compound & space group & method & calculated band gap with spin-orbit coupling [eV] \\
\hline
Rh$_4$Pt$_5$ & I4/mmm & r2SCAN & 0.00 \\